{"formula": "Hf2TiSiO8", "sg": "I-4m2", "xc": "DFT (PBEsol)", "remark": "doubtful", "shortest Hf–neighbor distance in the first coordination shell [Å]": 2.062}
{"formula": "monoclinic HfO2", "sg": "P2_1/c", "xc": "DFT (PBE)", "shortest Hf–neighbor distance in the first coordination shell [Å]": 2.052, "d_max from Hf to its first coordination shell [Å]": 2.271}
{"formula": "HfTi3O8", "sg": "Pm", "xc": "DFT (PBEsol)", "shortest Hf–neighbor distance in the first coordination shell [Å]": 1.918, "d_max from Hf to its first coordination shell [Å]": 2.107}
{"formula": "Hf5N5O2", "sg": "C2/m", "xc": "DFT (PBE)", "shortest Hf–neighbor distance in the first coordination shell [Å]": 2.115, "d_max from Hf to its first coordination shell [Å]": 2.399}
{"formula": "HfVSe4", "sg": "P2/m", "xc": "PBE+D3(BJ)", "shortest Hf–neighbor distance in the first coordination shell [Å]": 2.632, "d_max from Hf to its first coordination shell [Å]": 2.634}
{"formula": "HfWO4", "sg": "Pc", "xc": "DFT (PBE)", "shortest Hf–neighbor distance in the first coordination shell [Å]": 2.038, "d_max from Hf to its first coordination shell [Å]": 2.562}
{"formula": "Sr3HfTi2O9", "sg": "P4/mmm", "case": "+2.25% shear strain between [100] and [001]", "xc": "DFT (PBE)", "shortest Hf–neighbor distance in the first coordination shell [Å]": 2.014, "d_max from Hf to its first coordination shell [Å]": 2.109}
{"formula": "Hf2TiVN4", "sg": "P2/m", "xc": "DFT (PBE)", "shortest Hf–neighbor distance in the first coordination shell [Å]": 2.218, "d_max from Hf to its first coordination shell [Å]": 2.228}
{"formula": "HfTi7Si7Ge", "sg": "Pm", "xc": "r2SCAN meta-GGA", "shortest Hf–neighbor distance in the first coordination shell [Å]": 2.637, "d_max from Hf to its first coordination shell [Å]": 2.840}
{"formula": "HfTi2", "sg": "C2/m", "xc": "DFT (PBE)", "shortest Hf–neighbor distance in the first coordination shell [Å]": 2.966, "d_max from Hf to its first coordination shell [Å]": 3.128}
{"formula": "Hf2N2O", "sg": "Cm", "xc": "DFT (PBEsol)", "shortest Hf–neighbor distance in the first coordination shell [Å]": 2.031, "d_max from Hf to its first coordination shell [Å]": 2.662}
{"formula": "Sn2HfGeSi2N8", "sg": "Cm", "xc": "DFT (PBEsol)", "shortest Hf–neighbor distance in the first coordination shell [Å]": 2.083, "d_max from Hf to its first coordination shell [Å]": 2.234}
{"formula": "HfTiNb2N4", "sg": "P2/m", "xc": "r2SCAN meta-GGA", "shortest Hf–neighbor distance in the first coordination shell [Å]": 2.182, "d_max from Hf to its first coordination shell [Å]": 2.185}
{"formula": "BaHf2O5", "sg": "C2/m", "xc": "DFT (PBEsol)", "shortest Hf–neighbor distance in the first coordination shell [Å]": 1.923}
{"formula": "HfSnO4", "sg": "P2_1/c", "xc": "DFT (PBEsol)", "shortest Hf–neighbor distance in the first coordination shell [Å]": 2.074, "d_max from Hf to its first coordination shell [Å]": 2.084}
{"formula": "Hf3TaTi2N6", "sg": "C2/m", "xc": "r2SCAN meta-GGA", "shortest Hf–neighbor distance in the first coordination shell [Å]": 2.203, "d_max from Hf to its first coordination shell [Å]": 2.212}
{"formula": "HfZr5N6", "sg": "C2/m", "xc": "r2SCAN meta-GGA", "shortest Hf–neighbor distance in the first coordination shell [Å]": 2.246, "d_max from Hf to its first coordination shell [Å]": 2.247}
{"formula": "HfTi3N4", "sg": "C2/m", "xc": "DFT (PBEsol)", "shortest Hf–neighbor distance in the first coordination shell [Å]": 2.160, "d_max from Hf to its first coordination shell [Å]": 2.254}
{"formula": "RbLaHfZrO6", "sg": "Cm", "xc": "DFT (PBE)", "shortest Hf–neighbor distance in the first coordination shell [Å]": 2.062, "d_max from Hf to its first coordination shell [Å]": 2.134}
{"formula": "HfTaC2", "sg": "P2/m", "xc": "DFT (PBE)", "shortest Hf–neighbor distance in the first coordination shell [Å]": 2.284, "d_max from Hf to its first coordination shell [Å]": 2.314}
{"formula": "Hf2ZrNbN4", "sg": "P2/m", "xc": "DFT (PBE)", "shortest Hf–neighbor distance in the first coordination shell [Å]": 2.226, "d_max from Hf to its first coordination shell [Å]": 2.233}
{"formula": "HfSnTe2Se2", "sg": "C2", "xc": "r2SCAN meta-GGA", "shortest Hf–neighbor distance in the first coordination shell [Å]": 2.510, "d_max from Hf to its first coordination shell [Å]": 2.744}